Computed values

Calculations on the reaction Ti(N(CH3)2)2Cl2* → Ti(N(CH3)2)2Cl* + Cl* on Al-terminated Al3Ti(110) precovered with 7.1 CH3 per nm² (1.4 nm² cell) with RPBE//rev-vdW-DF2 (remark: the layer has a lower arrangement that the search missed; the layer rearranges into a higher form than its reference, and a lower one may exist; the search may have missed a lower arrangement of the layer; the layer is metastable; only an estimate, as no saddle converged; it binds differently on the clean surface) yield a ΔE_a,app (covered − clean), with gas-phase reference states of 1.74 eV.

With RPBE//rev-vdW-DF2, we obtain for CH3CH2I* → CH3CHI* + H* on Ru(0001) precovered with 9.8 CO/nm² (lateral cell area: 1.02 nm²) (remark: the clean surface's value is doubtful; further bonds break past the saddle) a ΔE_a,app (covered − clean), with gas-phase reference states of 2.01 eV.